DFT results

At the DFT (r2SCAN) level, Ni2NbHf (P4/nmm) shows a V/N of 14.9 Å³ per atom.

At the r²SCAN+rVV10 level, SnMgO (Pmmm) shows a calculated band gap Eg of 0.00 eV.

At the DFT (r2SCAN) level, Ir3Co8FeB4 (Pm) shows a crystallographic density Dx of 11.76 g/cm^3, a formation energy with respect to competing phases of 31 meV/atom and a DOS at the Fermi level of 0.73 per eV per atom.

According to DFT (r2SCAN), Zr4TaWTc4C5 (Pmmn) has a V/N of 13.3 Å³ per atom.

According to r²SCAN+rVV10, MoY2O7 (P-1) has a largest atom-resolved magnetic moment of 0.60 Bohr magnetons, a μ0M of 0.00 T and a magnetic energy difference ΔE = E_other − EFM (lowest-energy other order) of -13 meV per magnetic atom.

According to r²SCAN+U, γ-Ni2SiO4 has a shear modulus μ of 110 GPa and a Young modulus of 283 GPa. Measurements on Ni2SiO4 (Fd-3m) find a shear modulus of 106 GPa (spinel, single crystal, 298 K).

At the DFT (r2SCAN) level, the (113) surface of Mn2Rh4SnGe (P4/mmm) shows a surface energy per unit area of 1.71 J/m^2.

At the DFT (r2SCAN) level, the (101) face of L10 PtFe shows a work function Φ of 4.74 eV.